When the iron nickel silicide FeNiSi4 (#123) is calculated with DFT (r2SCAN), the formation energy is -0.29 eV per atom.
We ran DFT (r2SCAN) on the (110) surface of HgS (I4132) (remark: on (110), next to Hg and S) and found that its barrier to splitting gaseous H2 in r2SCAN is 1.14 eV and its transition-state energy for splitting H2 in r2SCAN is 1.14 eV.
We ran DFT (r2SCAN) on the scandium hafnium niobium nitride Sc2Hf5NbN8 (#123) and found that its bulk modulus is 269 GPa.
When He_i in KNa3GeNb2TeO12 (#12) is calculated with DFT (r2SCAN), the binding energy of one added He atom is -0.14 eV, the volume that one added He atom takes up is 0.6 Å³ and the change of the cell's net moment with one He atom added is 0.00 μB.
When Mo5OsSi12 (C2/m) (compare: mixture) is calculated with DFT (PBEsol), the band gap in PBEsol is 0.00 eV.
We ran r2SCAN+rVV10 on a (101)-oriented surface of AgHgZnGaSe4 (#82) and found that its surface energy is 0.48 J/m².
We ran hybrid DFT (HSE06) on MgZn2O3 (P31m) and found that its formation energy is -1.94 eV per atom.
When BiSeI (Pnma) is calculated with rev-vdW-DF2, the density is 6.97 g/cm³ and the energy above competing phases is -11 meV/atom. When it is measured, the density is 7.16 g/cm³ (298 K, X-ray).